Calculated properties

SnCdGe2O7 (C2) by PBE -> formation energy -1.5 eV per atom
KCsPO3F (Pnma) by LAK (remark: doubtful: it includes the strain energy of another functional's geometry) -> formation energy -2.7 eV per atom
Ti3SnSe8 (titanium tin selenide) (P-3m1) by PET-OMat-S (machine-learned potential) (remark: doubtful: it includes the strain energy of another functional's geometry) -> formation energy -0.8 eV per atom
WMo2C3 (tungsten molybdenum carbide) (Cm) by PBEsol -> formation energy -0.2 eV per atom
NiRu3Si8 (Pm-3m) by PBE -> formation energy -0.3 eV per atom
CsLaZnTe3 (cesium lanthanum zinc telluride) (Cmcm) by PBE -> formation energy -1.2 eV per atom
ordered Ga0.5Al0.25In0.25As0.25Sb0.75 (Cm) by vdW-DF-cx -> formation energy -0.1 eV per atom
hexagonal YSi2 by PBEsol -> formation energy -0.6 eV per atom
Ru3IrO8 (ruthenium iridium oxide) (P2/m) by revPBE (remark: doubtful: it includes the strain energy of another functional's geometry) -> formation energy -0.8 eV per atom
Hf3As2S3 (P-62m) by PBE -> formation energy -1.1 eV per atom
YSc4N5 (Immm) by PBE -> formation energy -1.8 eV per atom
Ta2Se5 (tantalum selenide) (Pmmn), ultrathin sheet, 1 layer by PBE (remark: doubtful: it includes the strain energy of another functional's geometry) -> formation energy -0.5 eV per atom